Computed values

According to spin-polarised G0W0 from HSE06, 4H-BaMnO3 in P63/mmc has an onset of empty d states above E$_C$ in HSE06-based G0W0 of 0.00 eV.
At the spin-polarised G0W0 from HSE06 level, Fe3O4 in Cmcm shows an onset of empty d states above E$_C$ in HSE06-based G0W0 of 0.00 eV.
At the spin-polarised G0W0 from HSE06 level, hexagonal FeInO$_3$ in #194 shows an onset of empty d states above E$_C$ in HSE06-based G0W0 of 0.00 eV.
According to spin-polarised G0W0 from HSE06, tetragonal PtVO$_4$ in #109 has an onset of empty d states above E$_C$ in HSE06-based G0W0 of 0.00 eV.
At the spin-polarised G0W0 from HSE06 level, triclinic ZnNi$_9$O$_{10}$ in #2 shows an onset of empty d states above E$_C$ in HSE06-based G0W0 of 0.79 eV.
According to spin-polarised G0W0 from HSE06, triclinic Cs$_2$Cu$_3$NiF$_{10}$ in #2 has an onset of empty d states above E$_C$ in HSE06-based G0W0 of 0.00 eV.
At the spin-polarised G0W0 from HSE06 level, ZnVO3 in C2/c shows an onset of empty d states above E$_C$ in HSE06-based G0W0 of 0.00 eV.
According to spin-polarised G0W0 from HSE06, cubic MgMo$_2$O$_4$ in #227 has an onset of empty d states above E$_C$ in HSE06-based G0W0 of 0.00 eV.